Simulation summary

- Ca2YInTe5 (P21): GGA-PBE average volume per atom 32.9 Å³/atom
- hexagonal GeSiC2 (P-6m2), external pressure of 8 GPa: MACE-MPA-0+D3(BJ) (machine-learned potential) average volume per atom 12.5 Å³/atom